Calculated properties

Formula  Case  Method  Remark  Result
Si₃N₄/GaN stack with interfaces on the polar GaN faces  interstitial H (charge +1; 5.2 Å into the GaN from the interface at the N face (000-1) of GaN; nearest its centre are H at 0.0 Å, N at 1.0 Å and Ga at 1.9 Å) in a stack  PBEsol on HSE06 geometries  atoms' shifts narrowly missed their lab check; one small model of the interface  N 1s ΔBE due to the defect (initial state, single atom, r = 1.0 Å from the defect centre) 0.75 eV; Ga 2p ΔBE due to the defect (initial state, single atom, r = 1.9 Å from the defect centre) 1.28 eV; defect-induced ΔE_B(Ga 2p) (initial state, averaged over 2 atoms 2.3 Å from the defect center) 0.39 eV; N 1s ΔBE due to the defect (initial state, single atom, r = 2.5 Å from the defect centre) 0.70 eV; Ga 2p ΔBE due to the defect (initial state, single atom, r = 2.5 Å from the defect centre) 0.42 eV; N 1s ΔBE due to the defect (initial state, single atom, r = 2.6 Å from the defect centre) 0.66 eV
SiO₂/Si₃N₄  N dangling bond (backed by two Si) with Se in place of the N (charge -2; 3.7 Å into the amorphous Si3N4 from the interface; nearest its centre are Se at 0.0 Å, Si at 2.4 Å and Si at 2.4 Å) in a stack  PBEsol on HSE06 geometries  atoms' shifts narrowly missed their lab check; one small model of the interface; atoms move off their sites  N 1s ΔBE due to the defect (initial state, single atom, r = 3.3 Å from the defect centre) -1.44 eV; N 1s ΔBE due to the defect (initial state, single atom, r = 3.4 Å from the defect centre) -1.40 eV; defect-induced initial-state N 1s binding-energy shift for one atom 3.6 Å from the defect center (3rd highest value among 3 site types at that distance) -1.15 eV; change in N 1s binding energy on introducing the defect (initial-state model, single-atom value, 2nd highest among 3 kinds of site 3.6 Å from the defect centre) -0.88 eV; defect-induced initial-state N 1s binding-energy shift for one atom 3.6 Å from the defect center (highest value among 3 site types at that distance) -0.79 eV; change in Si 2p binding energy on introducing the defect (initial-state model, single atom, lower in value of 2 kinds of site 3.8 Å from the defect centre) -1.29 eV
o-Hf₀.₅Zr₀.₅O₂ layer with a TiN(111) electrode on each side  interstitial O (1.4 Å outside the electrode's outer plane that the polarization points towards; nearest its centre are O at 0.0 Å, Ti at 2.2 Å and Ti at 2.2 Å) in a stack  PBEsol on r2SCAN geometries  atoms' shifts narrowly missed their lab check; one small model of the interface; the stack's own moments are left out  N 1s ΔBE due to the defect (initial state, single atom, r = 3.0 Å from the defect centre) 0.03 eV; defect-induced ΔE_B(N 1s) (initial state, averaged over 2 atoms 3.1 Å from the defect center) 0.03 eV; change in O 1s binding energy on introducing the defect (initial-state model, single atom, lower in value of 2 kinds of site 3.2 Å from the defect centre) -0.03 eV; change in O 1s binding energy on introducing the defect (initial-state model, single atom, higher in value of 2 kinds of site 3.2 Å from the defect centre) 0.04 eV; change in O 1s binding energy on introducing the defect (initial-state model, single atom, lower in value of 2 kinds of site 3.3 Å from the defect centre) -0.03 eV; change in O 1s binding energy on introducing the defect (initial-state model, single atom, higher in value of 2 kinds of site 3.3 Å from the defect centre) 0.09 eV
TiN(001)/monoclinic HfO₂(010)/TiN(001) capacitor with excess oxygen (7.5 atoms/nm²)  interstitial O (2.4 Å into the electrode from the electrode's outer plane; nearest its centre are O at 0.0 Å, Ti at 2.1 Å and Ti at 2.2 Å) in a stack  PBEsol on r2SCAN geometries  atoms' shifts narrowly missed their lab check; one small model of the interface; includes a wider rearrangement of the stack  defect-induced N 1s BE shift without final-state effects (mean of 4 atoms 2.9 Å from the defect center, higher signed value of the 2 site types there) -0.04 eV; defect-induced ΔE_B(N 1s) (initial state, averaged over 4 atoms 3.0 Å from the defect center) -0.01 eV